DFT results

formula & symmetry & case & theory & remark & result \\
\hline
Si$_{0.5}$Ge$_{0.5}$(100)(2×1) surface with one hydrogen atom bonded to each end of every dimer & - & S atom (in ClOS; bonded to O and Cl) of reacted SOCl2 (split into ClOS (on Si) and Cl (on Ge)), surface concentration Γ = 0.82 nm⁻² & HSE06 ΔSCF on r2SCAN+rVV10 geometries & its lab check passed, but had no case like this; one random arrangement of the alloy; other products may be lower; less sure, as electrons probably drifted into a level that the hole pulls down & core-level S 2p3/2 binding energy (from the vacuum level of the adsorbate-free surface, calibrated to one measured line) 169.40 eV \\
interstitial Ni atom in amorphous hydrogenated silicon nitride, a-SiN:H, containing 20 at.% H & - & E$_{F}$ halfway between the valence and conduction band edges & DD-PBE0 on r2SCAN geometries & not checked against measurements; the glass is a bond-switching model & most stable charge state 1 e \\
glassy InGaZnO$_{4}$ & - & O atom (bonded to 1 Ga and 2 Zn; 3.20 Å from the defect) at an O vacancy (charge 0; the missing O was bonded to 2 Ga and 2 Zn; nearest metals Ga at 1.4 Å, Zn at 1.6 Å, Zn at 2.3 Å, Ga at 2.4 Å and Zn at 3.5 Å) & LAK on r2SCAN geometries & such values missed their lab check; a learned potential made the glass & quadrupole coupling C_Q of ¹⁷O 4.94 MHz \\
2H-WSe$_{2}$ (P63/mmc) with a substitutional Nb_W density of 5.0×10²⁰ cm⁻³ (3.12% of the W sublattice) & - & bulk layered material, ordered neutral dopants, lattice constants fixed at pristine r2SCAN+rVV10 values, SOC neglected & LAK on r2SCAN+rVV10 geometries & the same calculation in HSE06 missed its lab check; the sampled k-points may miss some valleys & optical effective mass (undoped host with as many holes in jellium) 0.838 m_e; unscreened plasma energy (undoped host with as many holes in jellium) 0.910 eV \\
an adatom of W on the S face on free-standing monolayer WSSe (Janus 2H) & - & - & HSE06 hybrid DFT & the same atoms are lower as another defect; not checked against measurements & formation energy when neutral (from bcc W) 6.22 eV \\
oxidation of the Si–Si bond in the silicon cluster model SiH$_{2}$F-SiH$_{3}$ by HO$_{2}$⁻ in aqueous solution & - & reactants plus 3 explicit H2O, etchant conc. 1 M, multistep oxidative route & r2SCAN-D4/SMD//B3LYP-D4 & this method missed its lab check; the change with temperature is unreliable & log10 of the Eyring rate per bond in s⁻¹ (80 °C, 1 mol/L of etchant) 9.0 \\
beta-silicon nitride & P6$_{3}$/m & substitutional lead impurity at the silicon site, most stable configuration of each charge state & HSE06 hybrid DFT & not checked against measurements & lowest principal value of the elastic dipole (positive if it expands the crystal) (charge 0) 20.4 eV; middle principal value of the elastic dipole (positive if it expands the crystal) (charge 0) 24.5 eV; highest principal value of the elastic dipole (positive if it expands the crystal) (charge 0) 25.2 eV \\
dissociative ionization of gaseous IrCl(PF3)2 to IrCl(PF3)⁺ + PF3 + 2e⁻ by electron impact & - & - & ωB97M-V//ωB97X-D3(BJ) & not checked against measurements & thermochemical threshold energy at 0 K 11.17 eV \\
gas-phase dissociation SiH2=NH⁺ → SiHNH + H⁺ & - & parent molecule: silanimine & ωB97M-V//ωB97X-D3(BJ) & not checked against measurements & dissociation energy at 0 K 7.76 eV \\
dried amorphous SiO2, with strained, exposed Si and 1.4 free OH per nm² & - & C atom (in C4H12NSi; bonded to 3 H and C; one of 2 alike) of reacted SiH2(NEt2)2 (split into C4H12NSi (on O) and C4H10N (on Si)), coverage 0.69 per nm² & r2SCAN on r2SCAN+rVV10 geometries & one small patch, and a learned potential made the glass; the surface is metastable, as it has a lower form; other products may be lower & Bader charge of C (ground state) 0.00 e; Bader charge of C (with the core hole, counting its charge) -1.12 e; adsorbate's gain of Bader electrons with the core hole (which overstates the charge transfer) 0.07; range of the initial-state C 1s shifts over the like atoms (highest less lowest) 0.07 eV \\
reaction of adsorbed MoO$_{2}$Cl$_{2}$ with adsorbed AlH$_{3}$ to form adsorbed AlH$_{3}$Cl and MoO$_{2}$Cl on Mo(110) & - & - & harmonic transition-state theory on r2SCAN+rVV10//rev-vdW-DF2 & the same calculation in rev-vdW-DF2 missed its lab check on barriers; only an estimate, as no saddle converged & log10 of the forward rate constant in s⁻¹ (200 °C, per site at unit coverages) -5.7; log10 of the forward rate constant in s⁻¹ (300 °C, per site at unit coverages) -2.5; log10 of the forward rate constant in s⁻¹ (400 °C, per site at unit coverages) -0.4 \\
gaseous Al(iBu)Cl2 & - & name: dichloro(isobutyl)aluminium & ωB97M-V without VV10//ωB97X-D3(BJ) & - & dipole moment 2.59 D \\
wurtzite gallium(III) nitride & P6$_{3}$mc & substitutional mercury impurity at the gallium site, most stable configuration of each charge state & HSE06 hybrid DFT & not checked against measurements & change in formation energy at a hydrostatic volume change of -1.5% (charge -1, Fermi level at the valence band top) 188 meV; change in formation energy at a hydrostatic volume change of +1.5% (charge -1, Fermi level at the valence band top) -184 meV; change in formation energy at -2% biaxial strain in the (001) plane (charge -1, Fermi level at the valence band top) 287 meV; change in formation energy at +2% biaxial strain in the (001) plane (charge -1, Fermi level at the valence band top) -445 meV; change in formation energy at -1% strain under uniaxial stress along [100] in the most favourable orientation (charge -1, Fermi level at the valence band top) 11 meV; change in formation energy at +1% strain under uniaxial stress along [100] in the most favourable orientation (charge -1, Fermi level at the valence band top) -90 meV \\
vacuum-separated Hf$_{0.5}$Zr$_{0.5}$O$_{2}$ ($\bar{1}$11) slab containing 5 cation layers and constructed from the monoclinic structure (space group P21/c) & - & alternating Hf/Zr layers, coverage of 6 H$_{2}$O per 44 Å² surface cell on each side & r2SCAN+rVV10 & not checked against measurements; some molecules are loosely bound and turn easily; sensitive to the arrangement of H & effective coordination number in cation layer 1 (counted from the face with the higher vacuum level) 6.8; effective coordination number in cation layer 2 (counted from the face with the higher vacuum level) 6.7; effective coordination number in cation layer 3 (counted from the face with the higher vacuum level) 6.7; effective coordination number in cation layer 4 (counted from the face with the higher vacuum level) 6.7; effective coordination number in cation layer 5 (counted from the face with the higher vacuum level) 6.8 \\
a 5-layer stack of MoS2 in AbA BcB CbC BcB AbA stacking & - & sites lettered from the bottom, anions in capitals & HSE06-D3(BJ) on r2SCAN+rVV10 geometries & not checked against measurements & electrostatic potential step (vacuum above minus below) 0.0 mV; out-of-plane 2D polarization (positive upward) 0.000 pC/m \\
I* + H$_{2}$O* → OH* + HI* on Ru/Si-terminated CsCl-type RuSi(110) & - & - & rev-vdW-DF2 & this method missed its lab check & activation barrier from the separately adsorbed reactants 1.10 eV \\